DFT results

As measured, NaBO2 (R-3c) has a refractive index of 1.57 (at 589 nm, middle principal value). According to DFT-r2SCAN, sodium metaborate (R-3c) has a clamped-ion dielectric permittivity ε(∞) of 2.37, an ionic permittivity of 4.40, a refractive index of 1.54, a Δn of 0.109, a below-bandgap Fresnel reflectance of 0.045 and an electronic polarizability volume of 3.22 Å³ per formula unit.
According to DFT-HSE06, Ag₂HgSnTe₂S₂ (Fmm2) has a clamped-ion dielectric permittivity ε(∞) of 9.09, a refractive index of 3.01, a Δn of 0.204, a below-bandgap Fresnel reflectance of 0.252 and an electronic polarizability volume of 39.8 Å³ per formula unit.
According to DFT-r2SCAN, Ba₃Ge₆O₉N₄ (P3) has a clamped-ion dielectric permittivity ε(∞) of 3.46, an ionic permittivity of 7.24, a refractive index of 1.86, a Δn of 0.034, a below-bandgap Fresnel reflectance of 0.090 and an electronic polarizability volume of 36.9 Å³ per formula unit.
According to DFT-HSE06, SrCd₂P₂ (P-3m1) has a clamped-ion dielectric permittivity ε(∞) of 9.15, a refractive index of 3.02, a Δn of 0.117, a below-bandgap Fresnel reflectance of 0.253 and an electronic polarizability volume of 20.9 Å³ per formula unit.
At the DFT-HSE06 level, FeZrF₆ (Immm) shows a clamped-ion dielectric permittivity ε(∞) of 2.05, a refractive index of 1.43, a Δn of 0.010, a below-bandgap Fresnel reflectance of 0.031 and an electronic polarizability volume of 8.39 Å³ per formula unit.
According to r2SCAN and r2SCAN+rVV10, AgGaSnTe₄ (I-4) has a clamped-ion dielectric permittivity ε(∞) of 10.5, an ionic permittivity of 2.50, a refractive index of 3.24, a Δn of 0.068, a below-bandgap Fresnel reflectance of 0.280 and an electronic polarizability volume of 41.7 Å³ per formula unit.
Experimentally, NbSbO4 (stibiocolumbite, Pna21) has a refractive index of 2.3977 (at 589 nm, least principal value, natural mineral, may contain Ta). According to DFT-HSE06, NbSbO₄ (Pnna) has a clamped-ion dielectric permittivity ε(∞) of 5.13, a refractive index of 2.27, a Δn of 0.054, a below-bandgap Fresnel reflectance of 0.150 and an electronic polarizability volume of 11.5 Å³ per formula unit.
According to r2SCAN+U and HSE06, BaSr₂Cr₂O₈ (C2) (remark: has imaginary modes) has a clamped-ion dielectric permittivity ε(∞) of 3.72, a refractive index of 1.93, a Δn of 0.014, a below-bandgap Fresnel reflectance of 0.101, an electronic polarizability volume of 21.1 Å³ per formula unit and a max. polar LO freq. of 934 cm^-1.